Formula & Space group & Case & Theory & Remark & Result \\
\hline
Hf2ZrTiO8 & Cmmm & - & LAK & - & hole effective mass (harmonic mean over directions) 2.073 m_0 \\
WMoS4 & R3m & +1% biaxial strain in the (0001) plane & GFN1-xTB (tight binding) & doubtful: it relaxed to a cell whose proportions differ from the given one's by over 8% & hole effective mass (harmonic mean over directions) 0.627 m_0; energy relative to the unstrained structure 2.202 meV atom⁻¹; mean in-plane stress σ$_{∥}$ (positive = tensile) 2.046 GPa \\
MgZn2O3 & Cm & +3.6% biaxial strain in the (100) plane, other dimensions held & r2SCAN & - & hole effective mass (harmonic mean over directions) 0.799 m_0; energy relative to the unstrained structure 28.20 meV atom⁻¹; mean in-plane stress σ$_{∥}$ (positive = tensile) 9.988 GPa \\
TaSbV$_{2}$O$_{10}$ & P4, tetragonal & - & RPBE & doubtful & hole effective mass (harmonic mean over directions) 2.166 m_0 \\
MoS$_{2}$ & - & sheet & GLLB-SC & doubtful & hole effective mass (harmonic mean over directions) 2.440 m_0 \\
Ta$_{2}$PbLi$_{2}$O$_{7}$ & I4/mmm, tetragonal & - & PBEsol & - & hole effective mass (harmonic mean over directions) 1.058 m_0 \\
Li$_{5}$PS$_{4}$Cl$_{2}$ & Amm2, orthorhombic & - & r2SCAN & - & hole effective mass (harmonic mean over directions) 1.470 m_0 \\
Sn$_{3}$ZnO$_{4}$ & P4mm, tetragonal & - & rev-vdW-DF2 & - & hole effective mass (harmonic mean over directions) 0.910 m_0 \\
Ge4N4OS & Cm & - & LDA & - & hole effective mass (harmonic mean over directions) 2.181 m_0 \\
Ti$_{2}$ZrSr$_{3}$O$_{9}$ & Cmmm, orthorhombic & -2.25% (001) biaxial strain & r2SCAN & doubtful & hole effective mass (harmonic mean over directions) 1.211 m_0 \\
Re$_{2}$AuCuO$_{8}$ & I-4, tetragonal & - & LDA & doubtful & hole effective mass (harmonic mean over directions) 2.614 m_0 \\
HfSc$_{2}$CaO$_{6}$ & P4/mmm, tetragonal & - & PBEsol & doubtful & hole effective mass (harmonic mean over directions) 0.971 m_0 \\
GeSi$_{2}$O$_{6}$ & C222, orthorhombic & uniaxial strain ∥ [100]: -1% & GLLB-SC & doubtful & hole effective mass (harmonic mean over directions) 3.191 m_0 \\
Li$_{3}$Te$_{4}$TaO$_{12}$ & P1, triclinic & -2.25% (001) biaxial strain & GLLB-SC & - & hole effective mass (harmonic mean over directions) 2.368 m_0 \\
LaYIn2O6 & P3m1 & - & WC & - & hole effective mass (harmonic mean over directions) 6.055 m_0 \\
M'-TaYO$_{4}$ & P2/c, monoclinic & +2% (010) biaxial strain & PBEsol & - & hole effective mass (harmonic mean over directions) 1.855 m_0 \\
Sc$_{2}$GeSiO$_{7}$ & Cm, monoclinic & with the lattice vectors of In$_{2}$GeSiO$_{7}$ & PBEsol & doubtful & hole effective mass (harmonic mean over directions) 2.843 m_0 \\
Rb2PtC2 & P-3m1 & - & optB88-vdW & doubtful & hole effective mass (harmonic mean over directions) 0.494 m_0 \\
KCu2NbSe4 & Ama2 & at 4 GPa & PW91 & doubtful & hole effective mass (harmonic mean over directions) 0.907 m_0 \\
PbGeSiN$_{4}$ & Pm, monoclinic & - & PBE & doubtful & hole effective mass (harmonic mean over directions) 1.520 m_0 \\
CdSnO3 & C2/m & - & PBE & doubtful & hole effective mass (harmonic mean over directions) 1.505 m_0 \\
Rh$_{2}$O$_{3}$ & R-3c, rhombohedral & - & PBE & - & hole effective mass (harmonic mean over directions) 2.233 m_0 \\
Sr3MgPtO6 & R-3c & -2.4% uniaxial strain along [1-100], other dimensions held & PBE & doubtful & hole effective mass (harmonic mean over directions) 1.792 m_0 \\
GeSi$_{5}$N$_{8}$ & Pm, monoclinic & -2.4% (001) biaxial strain & PBE & doubtful & hole effective mass (harmonic mean over directions) 1.287 m_0 \\